We ran PBEsol+D3 on BaGa₄O₇ [Pmn2₁] (remark: doubtful: it includes the strain energy of another functional's geometry) and found that its E_form is -2.23 eV atom⁻¹. When C₁₂H₁₁Cl₃CoN₆ [P-1] (at 1 GPa) is calculated with HSE06+D3(BJ), the net spin moment is 0.09 μB/atom. When CdNiC₂O₆ [R-3] is calculated with DFT-r2SCAN, the computed E_gap is 2.99 eV. When Ag2ZnS2 [P21/c] is calculated with DFT-PBEsol, the E_form is -0.20 eV atom⁻¹. We ran MACE-MPA-0 (machine-learned potential) on Al₃SbO₇ [R3m] and found that its lowest Γ-point phonon frequency excluding acoustic modes (imaginary reported as negative) is -45.55 cm-1. We ran DFT-r2SCAN on MoRh₃Al₂ [P4/mmm] (+1.5% uniaxial strain along [001]) and found that its lattice constant a is 2.854 Å, its cell length c is 10.09 Å, its ρ is 9.266 g cm⁻³, its mean nearest-neighbor separation is 2.595 Å, its shortest Mo–neighbor distance in the first coordination shell is 2.763 Å and its distance from molybdenum to the furthest atom in its first coordination sphere is 2.854 Å. We ran vdW-DF-C09 on La3Ni2N6 [I4/mmm] (at 1.5 GPa) (remark: doubtful: the average over energy may be far from the value at the Fermi level itself, and can even change the other way) and found that its density of states within about 0.4 eV of the Fermi energy is 0.673 states/eV per atom. We ran SevenNet-l3i5 (machine-learned potential) on RhCo₃Ag₃Cu [P-4m2] (-1.5% biaxial strain in the (110) plane) and found that its ΔE vs. the undeformed cell is 4.226 meV per atom and its half-trace of the in-plane stress tensor (compression negative) is -3.149 GPa. When ReAgF₆ [R-3] is calculated with DFT-r2SCAN (remark: doubtful), the lattice constant a is 5.209 Å and the cell length c is 15.10 Å. When Mn₅Ir [Cmmm] is calculated with DFT-PBEsol, the computed E_gap is 0.00 eV. We ran EAM (force field) on ZrTi7Au2Ag2 [I4mm] (+2.25% biaxial strain in the (001) plane) (remark: doubtful: it relaxed to a cell whose proportions differ from the given one's by over 8%) and found that its volume is 18.6 Å3/atom. When Nb₃W₃Mo₂ [Cmm2] is calculated with DFT-HSE06, the volume is 16.3 Å3/atom. When CoInAlSe₄ [I-4] is calculated with PBEsol+SOC, the highest spin magnetic moment among all atomic sites is 2.232 μ_B and the maximum magnitude of the site-projected orbital moment is 0.183 μ_B. We ran DFT-r2SCAN on Sr2MnReO6 [Fm-3m] (remark: doubtful) and found that its volume is 12.4 Å3/atom. We ran DFT-r2SCAN on Ba₂Mg₂AsSbF₂ [P4mm] and found that its E_form is -2.24 eV atom⁻¹. When yttrium oxyfluoride [R-3m] (on the lattice of BiOF) is calculated with rVV10, the computed E_gap is 4.28 eV.